Computed values

monoclinic CdNbI4 (C2/m) by r2SCAN+D3(BJ) (remark: without LO-TO splitting) => top optical phonon 207 cm⁻¹
tetragonal TiSiC2 (P-4m2), uniaxial strain ∥ [001]: -2% by r2SCAN (remark: without LO-TO splitting) => top optical phonon 823 cm⁻¹
tetragonal Re2NbZr (P4/mmm), +1.12% shear, axes [100] and [001] by r2SCAN (remark: without LO-TO splitting) => top optical phonon 283 cm⁻¹
monoclinic GeSeTe (C2/m) by rev-vdW-DF2 (remark: without LO-TO splitting) => top optical phonon 208 cm⁻¹